1. L12 NbZn3, r2SCAN lattice parameters and atomic positions: r2SCAN with spin–orbit coupling + Boltzmann transport with a constant mean free path (remark: not checked against measurements) transverse orbital magnetoresistance Δρ/ρ (averaged over three axes, with field times mean free path at 100 T nm) 0.61 %, transverse orbital magnetoresistance Δρ/ρ (averaged over three axes, with field times mean free path at 1000 T nm) 22 %, longitudinal orbital magnetoresistance Δρ/ρ (averaged over three axes, with field times mean free path at 100 T nm) 0.20 %, longitudinal orbital magnetoresistance Δρ/ρ (averaged over three axes, with field times mean free path at 1000 T nm) 5.1 %
2. ilmenite AgBiO3, r2SCAN lattice parameters and atomic positions: LAK + Boltzmann transport with a constant mean free path (remark: not checked against measurements; its Fermi surface is small, so slight doping could change this greatly) transverse orbital magnetoresistance Δρ/ρ (averaged over three axes, with field times mean free path at 100 T nm) 0.99 %, transverse orbital magnetoresistance Δρ/ρ (averaged over three axes, with field times mean free path at 1000 T nm) 48 %, longitudinal orbital magnetoresistance Δρ/ρ (averaged over three axes, with field times mean free path at 100 T nm) 0.35 %, longitudinal orbital magnetoresistance Δρ/ρ (averaged over three axes, with field times mean free path at 1000 T nm) 9.8 %
3. tetragonal Pd8In2Se in P4/mmm, No. 123, r2SCAN lattice parameters and atomic positions: r2SCAN with spin–orbit coupling + Boltzmann transport with a constant mean free path (remark: not checked against measurements) transverse orbital magnetoresistance Δρ/ρ (averaged over three axes, with field times mean free path at 100 T nm) 1.8 %, transverse orbital magnetoresistance Δρ/ρ (averaged over three axes, with field times mean free path at 1000 T nm) 44 %, longitudinal orbital magnetoresistance Δρ/ρ (averaged over three axes, with field times mean free path at 100 T nm) 0.57 %, longitudinal orbital magnetoresistance Δρ/ρ (averaged over three axes, with field times mean free path at 1000 T nm) 14 %
4. Nb2AlC MAX phase in P63/mmc, No. 194, r2SCAN lattice parameters and atomic positions: r2SCAN with spin–orbit coupling + Boltzmann transport with a constant mean free path (remark: not checked against measurements) transverse orbital magnetoresistance Δρ/ρ (averaged over three axes, with field times mean free path at 100 T nm) 1.1 %, transverse orbital magnetoresistance Δρ/ρ (averaged over three axes, with field times mean free path at 1000 T nm) 45 %, longitudinal orbital magnetoresistance Δρ/ρ (averaged over three axes, with field times mean free path at 100 T nm) 0.41 %, longitudinal orbital magnetoresistance Δρ/ρ (averaged over three axes, with field times mean free path at 1000 T nm) 11 %
5. cubic Li3Tl in Fm-3m, No. 225, r2SCAN lattice parameters and atomic positions: LAK + Boltzmann transport with a constant mean free path (remark: not checked against measurements) transverse orbital magnetoresistance Δρ/ρ (averaged over three axes, with field times mean free path at 100 T nm) 0.46 %, transverse orbital magnetoresistance Δρ/ρ (averaged over three axes, with field times mean free path at 1000 T nm) 19 %, longitudinal orbital magnetoresistance Δρ/ρ (averaged over three axes, with field times mean free path at 100 T nm) 0.30 %, longitudinal orbital magnetoresistance Δρ/ρ (averaged over three axes, with field times mean free path at 1000 T nm) 9.8 %
6. Y2Au2Sn in P42/mnm, r2SCAN structure: HSE06 + Boltzmann transport with a constant mean free path (remark: not checked against measurements) transverse orbital magnetoresistance Δρ/ρ (averaged over three axes, with field times mean free path at 100 T nm) 3.7 %, transverse orbital magnetoresistance Δρ/ρ (averaged over three axes, with field times mean free path at 1000 T nm) 73 %, longitudinal orbital magnetoresistance Δρ/ρ (averaged over three axes, with field times mean free path at 100 T nm) 1.2 %, longitudinal orbital magnetoresistance Δρ/ρ (averaged over three axes, with field times mean free path at 1000 T nm) 13 %
7. InBi in P4/nmm, r2SCAN structure: r2SCAN with spin–orbit coupling + Boltzmann transport with a constant mean free path (remark: not checked against measurements; without dispersion, so weakly bound layers or chains may lie too far apart) transverse orbital magnetoresistance Δρ/ρ (averaged over three axes, with field times mean free path at 100 T nm) 3.6 %, transverse orbital magnetoresistance Δρ/ρ (averaged over three axes, with field times mean free path at 1000 T nm) 120 %, longitudinal orbital magnetoresistance Δρ/ρ (averaged over three axes, with field times mean free path at 100 T nm) 0.69 %, longitudinal orbital magnetoresistance Δρ/ρ (averaged over three axes, with field times mean free path at 1000 T nm) 8.4 %
8. CoSn-type RhPb, r2SCAN lattice parameters and atomic positions: HSE06 + Boltzmann transport with a constant mean free path (remark: not checked against measurements) transverse orbital magnetoresistance Δρ/ρ (averaged over three axes, with field times mean free path at 100 T nm) 0.64 %, transverse orbital magnetoresistance Δρ/ρ (averaged over three axes, with field times mean free path at 1000 T nm) 23 %, longitudinal orbital magnetoresistance Δρ/ρ (averaged over three axes, with field times mean free path at 100 T nm) 0.30 %, longitudinal orbital magnetoresistance Δρ/ρ (averaged over three axes, with field times mean free path at 1000 T nm) 11 %
9. hexagonal YNi2Al3 in P6/mmm, No. 191, r2SCAN lattice parameters and atomic positions: PBEsol + Boltzmann transport with a constant mean free path (remark: not checked against measurements) transverse orbital magnetoresistance Δρ/ρ (averaged over three axes, with field times mean free path at 100 T nm) 6.5 %, transverse orbital magnetoresistance Δρ/ρ (averaged over three axes, with field times mean free path at 1000 T nm) 96 %, longitudinal orbital magnetoresistance Δρ/ρ (averaged over three axes, with field times mean free path at 100 T nm) 2.9 %, longitudinal orbital magnetoresistance Δρ/ρ (averaged over three axes, with field times mean free path at 1000 T nm) 32 %
10. Hf5CuSb3 in P63/mcm, r2SCAN structure: r2SCAN with spin–orbit coupling + Boltzmann transport with a constant mean free path (remark: not checked against measurements) transverse orbital magnetoresistance Δρ/ρ (averaged over three axes, with field times mean free path at 100 T nm) 2.7 %, transverse orbital magnetoresistance Δρ/ρ (averaged over three axes, with field times mean free path at 1000 T nm) 55 %, longitudinal orbital magnetoresistance Δρ/ρ (averaged over three axes, with field times mean free path at 100 T nm) 1.1 %, longitudinal orbital magnetoresistance Δρ/ρ (averaged over three axes, with field times mean free path at 1000 T nm) 20 %
11. B20 CoSi, r2SCAN lattice parameters and atomic positions: r2SCAN + Boltzmann transport with a constant mean free path (remark: not checked against measurements) transverse orbital magnetoresistance Δρ/ρ (averaged over three axes, with field times mean free path at 100 T nm) 1.6 %, transverse orbital magnetoresistance Δρ/ρ (averaged over three axes, with field times mean free path at 1000 T nm) 68 %, longitudinal orbital magnetoresistance Δρ/ρ (averaged over three axes, with field times mean free path at 100 T nm) 0.26 %, longitudinal orbital magnetoresistance Δρ/ρ (averaged over three axes, with field times mean free path at 1000 T nm) 5.0 %
12. AuCu3-type YSn3 in Pm-3m, r2SCAN structure: HSE06 + Boltzmann transport with a constant mean free path (remark: not checked against measurements) transverse orbital magnetoresistance Δρ/ρ (averaged over three axes, with field times mean free path at 100 T nm) 2.5 %, transverse orbital magnetoresistance Δρ/ρ (averaged over three axes, with field times mean free path at 1000 T nm) 53 %, longitudinal orbital magnetoresistance Δρ/ρ (averaged over three axes, with field times mean free path at 100 T nm) 1.8 %, longitudinal orbital magnetoresistance Δρ/ρ (averaged over three axes, with field times mean free path at 1000 T nm) 25 %
13. orthorhombic Hf2Ni3Si4 in Cmce, No. 64, r²SCAN meta-GGA geometry, axes labelled b, c, a from longest to shortest: r2SCAN + Boltzmann transport with a constant mean free path (remark: not checked against measurements) transverse orbital magnetoresistance Δρ/ρ (averaged over three axes, with field times mean free path at 100 T nm) 1.9 %, transverse orbital magnetoresistance Δρ/ρ (averaged over three axes, with field times mean free path at 1000 T nm) 48 %, longitudinal orbital magnetoresistance Δρ/ρ (averaged over three axes, with field times mean free path at 100 T nm) 0.74 %, longitudinal orbital magnetoresistance Δρ/ρ (averaged over three axes, with field times mean free path at 1000 T nm) 15 %
14. hexagonal Zr5Sb3Se in P63/mcm, No. 193, r2SCAN lattice parameters and atomic positions: PBEsol + Boltzmann transport with a constant mean free path (remark: not checked against measurements) transverse orbital magnetoresistance Δρ/ρ (averaged over three axes, with field times mean free path at 100 T nm) 4.6 %, transverse orbital magnetoresistance Δρ/ρ (averaged over three axes, with field times mean free path at 1000 T nm) 84 %, longitudinal orbital magnetoresistance Δρ/ρ (averaged over three axes, with field times mean free path at 100 T nm) 2.4 %, longitudinal orbital magnetoresistance Δρ/ρ (averaged over three axes, with field times mean free path at 1000 T nm) 28 %
15. potassium graphite (KC8), structure optimized with r2SCAN, axes chosen so that c > b > a: HSE06 + Boltzmann transport with a constant mean free path (remark: not checked against measurements) transverse orbital magnetoresistance Δρ/ρ (averaged over three axes, with field times mean free path at 100 T nm) 2.1 %, transverse orbital magnetoresistance Δρ/ρ (averaged over three axes, with field times mean free path at 1000 T nm) 60 %, longitudinal orbital magnetoresistance Δρ/ρ (averaged over three axes, with field times mean free path at 100 T nm) 0.93 %, longitudinal orbital magnetoresistance Δρ/ρ (averaged over three axes, with field times mean free path at 1000 T nm) 19 %
16. tetragonal Ta5Ni4P4 in I4/m, No. 87, r2SCAN lattice parameters and atomic positions: PBEsol + Boltzmann transport with a constant mean free path (remark: not checked against measurements) transverse orbital magnetoresistance Δρ/ρ (averaged over three axes, with field times mean free path at 100 T nm) 2.2 %, transverse orbital magnetoresistance Δρ/ρ (averaged over three axes, with field times mean free path at 1000 T nm) 57 %, longitudinal orbital magnetoresistance Δρ/ρ (averaged over three axes, with field times mean free path at 100 T nm) 1.0 %, longitudinal orbital magnetoresistance Δρ/ρ (averaged over three axes, with field times mean free path at 1000 T nm) 19 %
17. NbRh in Pmma, r2SCAN structure, axes b < c < a: HSE06 + Boltzmann transport with a constant mean free path (remark: not checked against measurements) transverse orbital magnetoresistance Δρ/ρ (averaged over three axes, with field times mean free path at 100 T nm) 2.1 %, transverse orbital magnetoresistance Δρ/ρ (averaged over three axes, with field times mean free path at 1000 T nm) 45 %, longitudinal orbital magnetoresistance Δρ/ρ (averaged over three axes, with field times mean free path at 100 T nm) 0.50 %, longitudinal orbital magnetoresistance Δρ/ρ (averaged over three axes, with field times mean free path at 1000 T nm) 8.6 %
18. ZrPdSb in Pnma, r2SCAN structure, axes b < a < c: HSE06 + Boltzmann transport with a constant mean free path (remark: not checked against measurements) transverse orbital magnetoresistance Δρ/ρ (averaged over three axes, with field times mean free path at 100 T nm) 3.1 %, transverse orbital magnetoresistance Δρ/ρ (averaged over three axes, with field times mean free path at 1000 T nm) 69 %, longitudinal orbital magnetoresistance Δρ/ρ (averaged over three axes, with field times mean free path at 100 T nm) 1.7 %, longitudinal orbital magnetoresistance Δρ/ρ (averaged over three axes, with field times mean free path at 1000 T nm) 34 %
19. Ba3Ge5 in Cmcm, r2SCAN structure, axes b < a < c: HSE06 + Boltzmann transport with a constant mean free path (remark: not checked against measurements) transverse orbital magnetoresistance Δρ/ρ (averaged over three axes, with field times mean free path at 100 T nm) 2.3 %, transverse orbital magnetoresistance Δρ/ρ (averaged over three axes, with field times mean free path at 1000 T nm) 61 %, longitudinal orbital magnetoresistance Δρ/ρ (averaged over three axes, with field times mean free path at 100 T nm) 1.2 %, longitudinal orbital magnetoresistance Δρ/ρ (averaged over three axes, with field times mean free path at 1000 T nm) 23 %
20. orthorhombic LaNiIn4 in Cmcm, No. 63, r²SCAN meta-GGA geometry, axes labelled b, c, a from longest to shortest: LAK + Boltzmann transport with a constant mean free path (remark: not checked against measurements) transverse orbital magnetoresistance Δρ/ρ (averaged over three axes, with field times mean free path at 100 T nm) 2.9 %, transverse orbital magnetoresistance Δρ/ρ (averaged over three axes, with field times mean free path at 1000 T nm) 58 %, longitudinal orbital magnetoresistance Δρ/ρ (averaged over three axes, with field times mean free path at 100 T nm) 1.5 %, longitudinal orbital magnetoresistance Δρ/ρ (averaged over three axes, with field times mean free path at 1000 T nm) 21 %
21. hexagonal Lu5Tl3 in P63/mcm, No. 193, r2SCAN lattice parameters and atomic positions: HSE06 + Boltzmann transport with a constant mean free path (remark: not checked against measurements) transverse orbital magnetoresistance Δρ/ρ (averaged over three axes, with field times mean free path at 100 T nm) 4.7 %, transverse orbital magnetoresistance Δρ/ρ (averaged over three axes, with field times mean free path at 1000 T nm) 110 %, longitudinal orbital magnetoresistance Δρ/ρ (averaged over three axes, with field times mean free path at 100 T nm) 1.9 %, longitudinal orbital magnetoresistance Δρ/ρ (averaged over three axes, with field times mean free path at 1000 T nm) 30 %
22. hexagonal YAgSn in P63mc, No. 186, r2SCAN lattice parameters and atomic positions: r2SCAN + Boltzmann transport with a constant mean free path (remark: not checked against measurements) transverse orbital magnetoresistance Δρ/ρ (averaged over three axes, with field times mean free path at 100 T nm) 1.2 %, transverse orbital magnetoresistance Δρ/ρ (averaged over three axes, with field times mean free path at 1000 T nm) 86 %, longitudinal orbital magnetoresistance Δρ/ρ (averaged over three axes, with field times mean free path at 100 T nm) 0.18 %, longitudinal orbital magnetoresistance Δρ/ρ (averaged over three axes, with field times mean free path at 1000 T nm) 6.1 %
23. orthorhombic Na3Cu4S4 in Pbam, No. 55, r²SCAN meta-GGA geometry, axes labelled b, a, c from longest to shortest: r2SCAN + Boltzmann transport with a constant mean free path (remark: not checked against measurements) transverse orbital magnetoresistance Δρ/ρ (averaged over three axes, with field times mean free path at 100 T nm) 1.3 %, transverse orbital magnetoresistance Δρ/ρ (averaged over three axes, with field times mean free path at 1000 T nm) 46 %, longitudinal orbital magnetoresistance Δρ/ρ (averaged over three axes, with field times mean free path at 100 T nm) 0.81 %, longitudinal orbital magnetoresistance Δρ/ρ (averaged over three axes, with field times mean free path at 1000 T nm) 20 %
24. cubic Y3GaC in Pm-3m, No. 221, r2SCAN lattice parameters and atomic positions: PBEsol + Boltzmann transport with a constant mean free path (remark: not checked against measurements; its Fermi surface is small, so slight doping could change this greatly) transverse orbital magnetoresistance Δρ/ρ (averaged over three axes, with field times mean free path at 100 T nm) 7.0 %, transverse orbital magnetoresistance Δρ/ρ (averaged over three axes, with field times mean free path at 1000 T nm) 160 %, longitudinal orbital magnetoresistance Δρ/ρ (averaged over three axes, with field times mean free path at 100 T nm) 0.64 %, longitudinal orbital magnetoresistance Δρ/ρ (averaged over three axes, with field times mean free path at 1000 T nm) 3.5 %
25. rhombohedral Ta2Be17 in R-3m, No. 166, r2SCAN lattice parameters and atomic positions: LAK + Boltzmann transport with a constant mean free path (remark: not checked against measurements) transverse orbital magnetoresistance Δρ/ρ (averaged over three axes, with field times mean free path at 100 T nm) 1.7 %, transverse orbital magnetoresistance Δρ/ρ (averaged over three axes, with field times mean free path at 1000 T nm) 44 %, longitudinal orbital magnetoresistance Δρ/ρ (averaged over three axes, with field times mean free path at 100 T nm) 1.1 %, longitudinal orbital magnetoresistance Δρ/ρ (averaged over three axes, with field times mean free path at 1000 T nm) 35 %
26. klockmannite CuSe, r2SCAN lattice parameters and atomic positions: r2SCAN + Boltzmann transport with a constant mean free path (remark: not checked against measurements) transverse orbital magnetoresistance Δρ/ρ (averaged over three axes, with field times mean free path at 100 T nm) 0.91 %, transverse orbital magnetoresistance Δρ/ρ (averaged over three axes, with field times mean free path at 1000 T nm) 31 %, longitudinal orbital magnetoresistance Δρ/ρ (averaged over three axes, with field times mean free path at 100 T nm) 0.35 %, longitudinal orbital magnetoresistance Δρ/ρ (averaged over three axes, with field times mean free path at 1000 T nm) 4.2 %
27. hexagonal Cu3Sn in P63/mmc, No. 194, r2SCAN lattice parameters and atomic positions: LAK + Boltzmann transport with a constant mean free path (remark: not checked against measurements) transverse orbital magnetoresistance Δρ/ρ (averaged over three axes, with field times mean free path at 100 T nm) 3.0 %, transverse orbital magnetoresistance Δρ/ρ (averaged over three axes, with field times mean free path at 1000 T nm) 54 %, longitudinal orbital magnetoresistance Δρ/ρ (averaged over three axes, with field times mean free path at 100 T nm) 1.5 %, longitudinal orbital magnetoresistance Δρ/ρ (averaged over three axes, with field times mean free path at 1000 T nm) 26 %
28. monoclinic Nb2Te3 in C2/m, No. 12, structure optimized with r2SCAN, axes chosen so that a > c > b: LAK + Boltzmann transport with a constant mean free path (remark: not checked against measurements; without dispersion, so weakly bound layers or chains may lie too far apart) transverse orbital magnetoresistance Δρ/ρ (averaged over three axes, with field times mean free path at 100 T nm) 3.9 %, transverse orbital magnetoresistance Δρ/ρ (averaged over three axes, with field times mean free path at 1000 T nm) 92 %, longitudinal orbital magnetoresistance Δρ/ρ (averaged over three axes, with field times mean free path at 100 T nm) 2.4 %, longitudinal orbital magnetoresistance Δρ/ρ (averaged over three axes, with field times mean free path at 1000 T nm) 41 %
29. θ-CuGa2 in P4/mmm, r2SCAN structure: LAK + Boltzmann transport with a constant mean free path (remark: not checked against measurements) transverse orbital magnetoresistance Δρ/ρ (averaged over three axes, with field times mean free path at 100 T nm) 0.77 %, transverse orbital magnetoresistance Δρ/ρ (averaged over three axes, with field times mean free path at 1000 T nm) 32 %, longitudinal orbital magnetoresistance Δρ/ρ (averaged over three axes, with field times mean free path at 100 T nm) 0.30 %, longitudinal orbital magnetoresistance Δρ/ρ (averaged over three axes, with field times mean free path at 1000 T nm) 11 %
30. LaCuGe2 in Cmcm, r2SCAN structure, axes c < a < b: r2SCAN with spin–orbit coupling + Boltzmann transport with a constant mean free path (remark: not checked against measurements) transverse orbital magnetoresistance Δρ/ρ (averaged over three axes, with field times mean free path at 100 T nm) 4.4 %, transverse orbital magnetoresistance Δρ/ρ (averaged over three axes, with field times mean free path at 1000 T nm) 94 %, longitudinal orbital magnetoresistance Δρ/ρ (averaged over three axes, with field times mean free path at 100 T nm) 2.5 %, longitudinal orbital magnetoresistance Δρ/ρ (averaged over three axes, with field times mean free path at 1000 T nm) 40 %
31. hexagonal close-packed Os, r2SCAN lattice parameters and atomic positions: r2SCAN + Boltzmann transport with a constant mean free path (remark: not checked against measurements) transverse orbital magnetoresistance Δρ/ρ (averaged over three axes, with field times mean free path at 100 T nm) 0.30 %, transverse orbital magnetoresistance Δρ/ρ (averaged over three axes, with field times mean free path at 1000 T nm) 12 %, longitudinal orbital magnetoresistance Δρ/ρ (averaged over three axes, with field times mean free path at 100 T nm) 0.075 %, longitudinal orbital magnetoresistance Δρ/ρ (averaged over three axes, with field times mean free path at 1000 T nm) 2.5 %
32. PdGa5 in I4/mcm, r2SCAN structure: LAK + Boltzmann transport with a constant mean free path (remark: not checked against measurements) transverse orbital magnetoresistance Δρ/ρ (averaged over three axes, with field times mean free path at 100 T nm) 4.5 %, transverse orbital magnetoresistance Δρ/ρ (averaged over three axes, with field times mean free path at 1000 T nm) 120 %, longitudinal orbital magnetoresistance Δρ/ρ (averaged over three axes, with field times mean free path at 100 T nm) 1.8 %, longitudinal orbital magnetoresistance Δρ/ρ (averaged over three axes, with field times mean free path at 1000 T nm) 26 %